{"formula": "MoP (molybdenum phosphide)", "sg": "No. 187", "case": "diffusion of interstitial chlorine, Cl replacing P by kick-out, maximum-energy transition state for migration along [001], coordination of Cl: 4 Mo + 2 P, host P shifted off lattice sites", "xc": "r²SCAN", "vibrational energy ħω of Cl in the fixed host (lowest of three modes) [meV]": 35, "vibrational energy ħω of Cl in the fixed host (middle of three modes) [meV]": 39, "vibrational energy ħω of Cl in the fixed host (highest of three modes) [meV]": 50}
{"formula": "TiAlN2", "sg": "No. 141", "case": "chlorine interstitial, Cl replaces N and the displaced N goes off-lattice (lowest-energy site), neighbours 3 Al/3 Ti/5 N", "xc": "r²SCAN", "vibrational energy ħω of Cl in the fixed host (lowest of three modes) [meV]": 38, "vibrational energy ħω of Cl in the fixed host (middle of three modes) [meV]": 42, "vibrational energy ħω of Cl in the fixed host (highest of three modes) [meV]": 50}
{"formula": "NbAl3", "sg": "I4/mmm", "case": "interstitial Cl, most stable site, Cl next to 5 Al and 1 Nb", "xc": "r²SCAN", "vibrational energy ħω of Cl in the fixed host (lowest of three modes) [meV]": 31, "vibrational energy ħω of Cl in the fixed host (middle of three modes) [meV]": 37, "vibrational energy ħω of Cl in the fixed host (highest of three modes) [meV]": 46}
{"formula": "TaN (tantalum nitride)", "sg": "No. 187", "case": "diffusion of interstitial chlorine, at rest: Cl in a N site, N expelled, highest 3D-diffusion saddle, Cl with 1 N neighbours, host N off lattice sites", "xc": "r²SCAN", "vibrational energy ħω of Cl in the fixed host (lower of two modes across the path) [meV]": 51, "vibrational energy ħω of Cl in the fixed host (higher of two modes across the path) [meV]": 75}
{"formula": "IrO2", "sg": "P42/mnm", "case": "Cl migration by the interstitial mechanism, at rest Cl takes a site of O and pushes that atom out, at the highest saddle for diffusion in three dimensions, Cl next to 3 Ir and 6 O, host O displaced off the lattice sites", "xc": "r²SCAN", "vibrational energy ħω of Cl in the fixed host (lowest of three modes) [meV]": 30, "vibrational energy ħω of Cl in the fixed host (middle of three modes) [meV]": 54, "vibrational energy ħω of Cl in the fixed host (highest of three modes) [meV]": 64}